- surface-hydroxylated bixbyite-structured In2O3(111) bearing 3.4 bridge-bonded OH per nm², surface In atom (bonded to 5 O; 1.5 Å below the adsorbate-free surface's top heavy atom) beside the adsorbed product of the step O-H* + Hf(NMe2)4 → O-Hf(NMe2)3* + HNMe2, surface coverage 0.56 nm⁻²: PBEsol ΔSCF on r²SCAN+rVV10 geometries (remark: its lab check passed, but had no case like this; its calibration, in a metal, may not carry over; the product may have lower forms; less sure, as electrons probably drifted into a level that the hole pulls down) In 3d5/2 core-level binding energy (CLBE, from the surface's pre-adsorption vacuum level, aligned to one measured peak) 448.66 eV
- a-InGaZnO4 with OH coverage of 6.9 nm⁻², In atom (in C5H8InO3; bonded to 3 O, and to 2 O of the surface) of the adsorbed product of the step O-In(acac)2* + H2O → O-In(OH)(acac)* + Hacac (earlier: In(acac)3 binds at O-H and loses acac as Hacac), surface coverage 0.86 nm⁻²: PBEsol ΔSCF on r²SCAN+rVV10 geometries (remark: its lab check passed, but had no case like this; one small patch, and a learned potential made the glass; the surface is metastable, as it has a lower form; its calibration, in a metal, may not carry over; the product may have lower forms) In 3d5/2 core-level binding energy (CLBE, from the surface's pre-adsorption vacuum level, aligned to one measured peak) 449.51 eV
- clean Mo(110) surface, In atom (bonded to 4 Mo of the surface) of reacted InCl3 (split into In (on Mo) and 3 × Cl (on Mo)), surface coverage 0.89 nm⁻²: r²SCAN ΔSCF on r²SCAN+rVV10 geometries (remark: its lab check passed, but had no case like this; its calibration, in a metal, may not carry over; other products may be lower) E_B(In 3d5/2) (E_F = 0, calibrated to one experimental line) 443.20 eV
- bare InP(110), surface In atom (bonded to 3 P, and to F of the adsorbate; 0.3 Å below the adsorbate-free surface's top heavy atom) beside reacted XeF2 (split into Xe (with no bond to the surface), F (on P) and F (on In)), coverage 0.68 per nm²: PBEsol ΔSCF on r²SCAN+rVV10 geometries (remark: its lab check passed, but had no case like this; its calibration, in a metal, may not carry over; other products may be lower) In 3d5/2 core-level binding energy (CLBE, from the surface's pre-adsorption vacuum level, aligned to one measured peak) 448.94 eV